First-principles data

Crystal & Symmetry & System & Method & Remark & Result \\
\hline
clean Au(111) & - & surface Au atom (bonded to 9 Au, and to Si of the adsorbate; 0.1 Å above the adsorbate-free surface's top heavy atom) beside the adsorbed product of the step SiH2Cl2 → SiH2Cl* + Cl*, θ = 0.86 nm⁻² & r²SCAN on r²SCAN+rVV10 geometries & the real surface's full reconstruction is left out; the product may have lower forms & ground-state q_Bader(Au) -0.47 e; Q_Bader of Au (final state, incl. core-hole charge) -0.07 e \\
tungsten & Pm-3n & substitutional gold (AuW), most favorable crystallographically distinct site & r2SCAN meta-GGA & - & partial charge on gold from Bader analysis -1.35 e; magnetic moment on the Au atom 0 μ_B; relaxation volume ΔV_rel -0.5 Å3; closest Au-W contact 2.84 Å \\